Calculated properties

## bare α-Al2O3(0001), surface Al atom (bonded to 3 O, and to C of the adsorbate; 0.4 Å above the adsorbate-free surface's top heavy atom) beside intact adsorbed GaEt3, coverage 0.73 per nm²
PBEsol ΔSCF on r2SCAN+rVV10 geometries results
remark: its lab check passed, but had no case like this; at best metastable, as a reacted form is lower
E_B(Al 2p3/2) − E_B(substrate Al 2p3/2): -0.23 eV